Si44O66 model of amorphous SiOₓ with x = 1.5, reaction Si-Si + HCl → Si-Cl + H-Si of one molecule with one Si-Si bond, encounter complex, one 2.37 Å Si–Si bond taken as typical, attacked Si bonded to 3 O and 1 Si, leaving Si to 2 O and 2 Si angled at 99°, 109°, 117° from the bond by r²SCAN+rVV10 (remark: the glass is a bond-switching model) → Si···Si separation between the attacked centre and the departing atom 2.39 Å, distance between the attacked Si and the Cl of the molecule 3.14 Å, Cl–H distance (Cl from the molecule, H the transferred atom) 1.32 Å, distance between the leaving Si and the transferred H 3.33 Å